non-crystalline In-Zn oxide of metal composition In:Zn = 1:3, O atom (bonded to 3 In and 1 Zn; 3.03 Å from the defect) at an O vacancy holding two H (charge 0; as two H on metals; the missing O was bonded to 1 In and 3 Zn; nearest metals Zn at 1.9 Å, Zn at 2.1 Å, Zn at 2.2 Å, In at 2.3 Å and Zn at 3.0 Å) by HSE06 on r²SCAN geometries (remark: such values missed their lab check; a learned potential made the glass) -> ¹⁷O C_Q 1.70 MHz
amorphous 2:1:3 indium-gallium-zinc oxide, O atom (bonded to 2 In and 1 Ga at 1.85 to 2.34 Å), quenched sample no. 1, free of defects by r²SCAN with semicore states (remark: such values missed their lab check; a learned potential made the glass) -> ¹⁷O C_Q -5.09 MHz
non-crystalline In-Ga oxide of metal composition In:Ga = 1:5, O atom (neighbours Ga at 1.86 Å (which has 4 O), Ga at 1.93 Å (4 O), Ga at 1.94 Å (4 O); 2.1 Å from the defect) at an O vacancy (charge +2; the missing O was bonded to 3 Ga; nearest metals Ga at 2.0 Å, Ga at 2.2 Å, Ga at 2.3 Å, Ga at 3.2 Å and Ga at 3.9 Å) by LAK on r²SCAN geometries (remark: such values missed their lab check; a learned potential made the glass) -> ¹⁷O C_Q 5.85 MHz, asymmetry parameter of the nuclear quadrupole interaction 0.51
amorphous In2O3, O atom (bonded to 3 In; 3.30 Å from the defect) at an O vacancy holding one H (charge -1; as H on metal; the missing O was bonded to 3 In; nearest metals In at 1.4 Å, In at 1.9 Å, In at 2.3 Å, In at 3.1 Å and In at 3.8 Å) by r2SCAN meta-GGA (remark: such values missed their lab check; a learned potential made the glass; metals trap two of the electrons, and in HSE06 such forms are almost never as stable as charge +1) -> ¹⁷O C_Q 4.84 MHz, asymmetry parameter of the nuclear quadrupole interaction 0.58
amorphous In-Ga-Zn oxide (In:Ga:Zn = 2:3:1), O atom (bonded to 3 Ga; 3.90 Å from the defect) at an O vacancy (charge +2; the missing O was bonded to 1 In and 2 Ga; nearest metals In at 2.2 Å, Ga at 2.2 Å, Ga at 2.3 Å, In at 3.4 Å and Zn at 3.4 Å) by HSE06 on r²SCAN geometries (remark: such values missed their lab check; a learned potential made the glass) -> ¹⁷O C_Q 5.61 MHz
a-InGaZnO4 cooled at a rate of 3 × 10¹² K/s, O atom (bonded to 1 In, 1 Ga and 2 Zn; to 1 In and 3 Zn without the defect; 2.73 Å from the defect) at interstitial H (charge -1; as H on metal; nearest metals Zn at 1.6 Å, Zn at 1.8 Å, Ga at 3.0 Å, Zn at 3.4 Å and Zn at 3.4 Å) by HSE06 on r²SCAN geometries (remark: such values missed their lab check; a learned potential made the glass; usually not the lowest form at this charge; includes a lasting rearrangement of the glass; the sign means little, as η is near 1) -> ¹⁷O C_Q -2.38 MHz
amorphous 3:1:2 indium-gallium-zinc oxide, O atom (bonded to 3 In at 2.04 to 2.08 Å), quenched sample no. 3, free of defects by r2SCAN meta-GGA (remark: such values missed their lab check; a learned potential made the glass) -> ¹⁷O C_Q 4.14 MHz, asymmetry parameter of the nuclear quadrupole interaction 0.60
amorphous 4:1:1 indium-gallium-zinc oxide, O atom (bonded to 2 In and 2 Zn; 3.71 Å from the defect) at interstitial H (charge -1; as a hydroxyl; nearest metals In at 2.3 Å, Zn at 2.4 Å, In at 2.5 Å, Zn at 2.5 Å and In at 2.7 Å) by r2SCAN meta-GGA (remark: such values missed their lab check; a learned potential made the glass; it may ionize in a larger cell; metals trap two of the electrons, and in HSE06 such forms are almost never as stable as charge +1; the sign means little, as η is near 1) -> ¹⁷O C_Q 1.65 MHz, asymmetry parameter of the nuclear quadrupole interaction 0.99
amorphous 2:1:1 indium-gallium-zinc oxide, O atom (bonded to 3 In and 1 Ga; 2.83 Å from the defect) at an O vacancy holding one H (charge -1; as H on metal; the missing O was bonded to 4 In; nearest metals In at 1.9 Å, In at 2.4 Å, In at 2.7 Å, In at 2.9 Å and In at 3.5 Å) by r2SCAN meta-GGA (remark: such values missed their lab check; a learned potential made the glass; it may ionize in a larger cell; metals trap two of the electrons, and in HSE06 such forms are almost never as stable as charge +1) -> ¹⁷O C_Q 2.48 MHz, asymmetry parameter of the nuclear quadrupole interaction 0.73
amorphous 3:2:1 indium-gallium-zinc oxide, O atom (bonded to 1 In, 2 Ga and 1 Zn at 1.99 to 2.19 Å), quenched sample no. 2, free of defects by HSE06 on r²SCAN geometries (remark: such values missed their lab check; a learned potential made the glass) -> ¹⁷O C_Q 3.60 MHz
amorphous 1:2:1 indium-gallium-zinc oxide, O atom (bonded to 1 In and 2 Ga; 3.63 Å from the defect) at an O vacancy (charge +2; the missing O was bonded to 1 In, 1 Ga and 1 Zn; nearest metals Zn at 2.1 Å, Ga at 2.7 Å, In at 2.9 Å, Zn at 3.4 Å and Ga at 3.5 Å) by LAK on r²SCAN geometries (remark: such values missed their lab check; a learned potential made the glass; includes a lasting rearrangement of the glass) -> ¹⁷O C_Q 5.30 MHz
amorphous 1:3:2 indium-gallium-zinc oxide, O atom (bonded to 1 In and 2 Ga; 3.57 Å from the defect) at an O vacancy (charge +2; the missing O was bonded to 2 In and 2 Zn; nearest metals In at 2.0 Å, In at 2.2 Å, Zn at 2.7 Å, Zn at 3.2 Å and Zn at 3.7 Å) by r2SCAN meta-GGA (remark: such values missed their lab check; a learned potential made the glass) -> ¹⁷O C_Q 4.30 MHz, asymmetry parameter of the nuclear quadrupole interaction 0.84
amorphous 5:1:3 indium-gallium-zinc oxide, O atom (neighbours Ga at 1.86 Å (which has 4 O), Zn at 1.98 Å (4 O), In at 2.19 Å (6 O), In at 2.21 Å (5 O); 3.99 Å from the defect) at an O vacancy (charge 0; the missing O was bonded to 3 In and 1 Zn; nearest metals In at 1.7 Å, In at 1.9 Å, Zn at 2.2 Å, In at 2.7 Å and In at 3.5 Å) by HSE06 on r²SCAN geometries (remark: such values missed their lab check; a learned potential made the glass) -> ¹⁷O C_Q -3.23 MHz, asymmetry parameter of the nuclear quadrupole interaction 0.34
non-crystalline Ga2O3, O atom (bonded to 3 Ga; 2.79 Å from the defect) at interstitial H (charge -1; as a hydroxyl; nearest metals Ga at 2.5 Å, Ga at 2.5 Å, Ga at 2.6 Å, Ga at 2.7 Å and Ga at 2.7 Å) by LAK on r²SCAN geometries (remark: such values missed their lab check; a learned potential made the glass; metals trap two of the electrons, and in HSE06 such forms are almost never as stable as charge +1; includes a lasting rearrangement of the glass) -> ¹⁷O C_Q 4.99 MHz
non-crystalline In-Zn oxide of metal composition In:Zn = 2:1, O atom (bonded to 4 In; 2.96 Å from the defect) at an O vacancy holding one H (charge -1; as H on metal; the missing O was bonded to 3 In; nearest metals In at 1.5 Å, In at 2.1 Å, In at 2.4 Å, Zn at 2.4 Å and In at 3.6 Å) by r2SCAN meta-GGA (remark: such values missed their lab check; a learned potential made the glass; it may ionize in a larger cell; metals trap two of the electrons, and in HSE06 such forms are almost never as stable as charge +1; includes a lasting rearrangement of the glass) -> ¹⁷O C_Q 1.06 MHz, asymmetry parameter of the nuclear quadrupole interaction 0.73
non-crystalline Ga-Zn oxide of metal composition Ga:Zn = 5:1, O atom (bonded to 3 Ga; 3.74 Å from the defect) at interstitial H (charge -1; as a hydroxyl; nearest metals Ga at 2.4 Å, Ga at 2.6 Å, Ga at 2.6 Å, Ga at 2.8 Å and Zn at 2.8 Å) by LAK on r²SCAN geometries (remark: such values missed their lab check; a learned potential made the glass; it may ionize in a larger cell; metals trap two of the electrons, and in HSE06 such forms are almost never as stable as charge +1; includes a lasting rearrangement of the glass) -> ¹⁷O C_Q 5.86 MHz
amorphous 1:1:4 indium-gallium-zinc oxide, O atom (bonded to 2 Ga and 1 Zn; to 1 Ga and 2 Zn without the defect; 2.17 Å from the defect) at an O vacancy holding two H (charge 0; as two H on metals; the missing O was bonded to 2 Ga and 1 Zn; nearest metals Zn at 1.9 Å, Ga at 1.9 Å, Ga at 2.1 Å, Ga at 3.0 Å and Ga at 3.1 Å) by HSE06 on r²SCAN geometries (remark: such values missed their lab check; a learned potential made the glass; includes a lasting rearrangement of the glass) -> ¹⁷O C_Q 4.87 MHz
amorphous In-Zn oxide (In:Zn = 1:1), O atom (bonded to 4 Zn; 3.67 Å from the defect) at an O vacancy (charge +2; the missing O was bonded to 3 In and 1 Zn; nearest metals Zn at 2.1 Å, In at 2.4 Å, In at 2.6 Å, In at 2.7 Å and Zn at 2.8 Å) by LAK on r²SCAN geometries (remark: such values missed their lab check; a learned potential made the glass; the sign means little, as η is near 1) -> ¹⁷O C_Q -2.21 MHz
non-crystalline In-Ga oxide of metal composition In:Ga = 2:1, O atom (bonded to 2 In and 1 Ga; 3.03 Å from the defect) at an O vacancy (charge 0; the missing O was bonded to 2 In and 1 Ga; nearest metals In at 1.7 Å, In at 1.7 Å, Ga at 2.6 Å, Ga at 3.1 Å and Ga at 3.3 Å) by HSE06 on r²SCAN geometries (remark: such values missed their lab check; a learned potential made the glass; it may ionize in a larger cell) -> ¹⁷O C_Q 5.64 MHz
amorphous 2:1:2 indium-gallium-zinc oxide, O atom (bonded to 2 In, 1 Ga and 1 Zn; 2.90 Å from the defect) at an O vacancy holding two H (charge +2; as one H on metal and a hydroxyl; the missing O was bonded to 2 In, 1 Ga and 1 Zn; nearest metals Zn at 1.9 Å, In at 2.2 Å, Ga at 2.4 Å, In at 2.6 Å and Zn at 3.2 Å) by HSE06 on r²SCAN geometries (remark: such values missed their lab check; a learned potential made the glass) -> ¹⁷O C_Q -1.89 MHz
non-crystalline In-Zn oxide of metal composition In:Zn = 1:5, O atom (bonded to 1 In and 3 Zn; 3.29 Å from the defect) at an O vacancy (charge 0; the missing O was bonded to 4 Zn; nearest metals Zn at 1.5 Å, Zn at 1.8 Å, Zn at 2.0 Å, Zn at 2.4 Å and Zn at 3.2 Å) by r2SCAN meta-GGA (remark: such values missed their lab check; a learned potential made the glass) -> ¹⁷O C_Q -2.86 MHz, asymmetry parameter of the nuclear quadrupole interaction 0.84
non-crystalline In-Ga oxide of metal composition In:Ga = 1:2, O atom (bonded to 3 Ga; 2.78 Å from the defect) at an O vacancy holding one H (charge +1; as H on metal; the missing O was bonded to 2 In and 2 Ga; nearest metals Ga at 1.8 Å, Ga at 2.2 Å, In at 2.3 Å, In at 2.7 Å and Ga at 3.5 Å) by HSE06 on r²SCAN geometries (remark: such values missed their lab check; a learned potential made the glass; includes a lasting rearrangement of the glass; the sign means little, as η is near 1) -> ¹⁷O C_Q 5.56 MHz
non-crystalline In-Zn oxide of metal composition In:Zn = 1:2, O atom (bonded to 1 In and 3 Zn; 3.27 Å from the defect) at an O vacancy (charge 0; the missing O was bonded to 2 In and 2 Zn; nearest metals Zn at 1.7 Å, In at 1.8 Å, In at 2.1 Å, Zn at 2.9 Å and Zn at 3.5 Å) by LAK on r²SCAN geometries (remark: such values missed their lab check; a learned potential made the glass; it may ionize in a larger cell) -> ¹⁷O C_Q 2.26 MHz
amorphous In-Ga-Zn oxide (In:Ga:Zn = 5:1:6), O atom (bonded to 3 In; 3.08 Å from the defect) at an O vacancy (charge +2; the missing O was bonded to 2 In and 2 Zn; nearest metals In at 2.5 Å, Zn at 2.6 Å, Zn at 2.6 Å, Zn at 2.6 Å and In at 2.7 Å) by r2SCAN meta-GGA (remark: such values missed their lab check; a learned potential made the glass; the sign means little, as η is near 1) -> ¹⁷O C_Q -3.34 MHz, asymmetry parameter of the nuclear quadrupole interaction 0.95
non-crystalline In-Ga oxide of metal composition In:Ga = 3:1, O atom (of a hydroxyl; neighbours In at 2.08 Å (which has 5 O), In at 2.19 Å (6 O); H at 0.970 Å; 0.97 Å from the defect) at interstitial H (charge +1; as a hydroxyl; nearest metals In at 2.6 Å, In at 2.6 Å, Ga at 2.8 Å, In at 2.8 Å and In at 3.2 Å) by LAK on r²SCAN geometries (remark: such values missed their lab check; a learned potential made the glass; includes a lasting rearrangement of the glass) -> ¹⁷O C_Q -7.16 MHz, asymmetry parameter of the nuclear quadrupole interaction 0.38
non-crystalline Ga-Zn oxide of metal composition Ga:Zn = 1:5, O atom (bonded to 1 Ga and 2 Zn at 1.83 to 1.94 Å), quenched sample no. 1, free of defects by r²SCAN with semicore states (remark: such values missed their lab check; a learned potential made the glass) -> ¹⁷O C_Q 5.26 MHz
amorphous In-Ga-Zn oxide (In:Ga:Zn = 4:2:3), O atom (bonded to 3 In and 1 Zn; 2.97 Å from the defect) at an O vacancy holding one H (charge -1; as H on metal; the missing O was bonded to 1 In, 1 Ga and 2 Zn; nearest metals Zn at 1.6 Å, In at 2.0 Å, In at 2.2 Å, Zn at 2.3 Å and Ga at 3.0 Å) by LAK on r²SCAN geometries (remark: such values missed their lab check; a learned potential made the glass; it may ionize in a larger cell; metals trap two of the electrons, and in HSE06 such forms are almost never as stable as charge +1) -> ¹⁷O C_Q 2.70 MHz
non-crystalline Ga-Zn oxide of metal composition Ga:Zn = 1:2, O atom (bonded to 1 Ga and 2 Zn at 1.82 to 1.98 Å), quenched sample no. 2, free of defects by r2SCAN meta-GGA (remark: such values missed their lab check; a learned potential made the glass) -> ¹⁷O C_Q 4.60 MHz, asymmetry parameter of the nuclear quadrupole interaction 0.24
amorphous 2:2:1 indium-gallium-zinc oxide, O atom (bonded to 3 In; 3.36 Å from the defect) at interstitial H (charge +1; as a hydroxyl; nearest metals In at 2.5 Å, In at 2.7 Å, In at 2.7 Å, In at 2.7 Å and Zn at 2.7 Å) by HSE06 on r²SCAN geometries (remark: such values missed their lab check; a learned potential made the glass; includes a lasting rearrangement of the glass) -> ¹⁷O C_Q 3.20 MHz
non-crystalline In-Ga oxide of metal composition In:Ga = 1:1, O atom (bonded to 4 In; 3.27 Å from the defect) at interstitial H (charge +1; as a hydroxyl; nearest metals In at 2.7 Å, Ga at 2.7 Å, In at 2.7 Å, Ga at 2.8 Å and In at 2.9 Å) by r2SCAN meta-GGA (remark: such values missed their lab check; a learned potential made the glass; includes a lasting rearrangement of the glass) -> ¹⁷O C_Q 2.47 MHz, asymmetry parameter of the nuclear quadrupole interaction 0.76